Formula; Space group; System; Theory; Minimum direct gap from r²SCAN-based G₀W₀ [eV]; Smallest vertical gap minus band gap by single-shot GW on r2SCAN orbitals [eV]
tetragonal BaCdSbF; P4/nmm; start: r²SCAN; G0W0 from r2SCAN; 1.07; 0.00